When Ca₃Ag₃As₂P [No. 174] is calculated with DFT (PBEsol), the calculated band gap is 0.0 eV.